First-principles data

Within r2SCAN+rVV10, monoclinic (P21/c) Hf0.75Zr0.25O2 with Y on 12.5% of the cation sites and compensating vacancies on 3.12% of the O sites (stress-free, one quasi-random Hf21Zr7Y4O62 cell) is found to have an effective coordination number of Y of 6.6, a mean bond length of Y of 2.274 Å, an effective coordination number of Hf of 6.6, a mean bond length of Hf of 2.123 Å, an effective coordination number of Zr of 6.4 and a mean bond length of Zr of 2.128 Å. Within r2SCAN+rVV10, antipolar orthorhombic Pbca HfO2 with an yttrium cation fraction of 6.25% and a compensating oxygen-vacancy concentration of 1.56% of O sites (in-plane cell vectors of the polar phase's (001) plane scaled by +3% biaxial strain, own orientation of lowest energy, one special quasi-random Hf30Y2O63 cell) is found to have an effective coordination number of Y of 6.9, a mean bond length of Y of 2.312 Å, an effective coordination number of Hf of 6.6, a mean bond length of Hf of 2.146 Å, an effective coordination number of O of 3.4 and a mean bond length of O of 2.151 Å.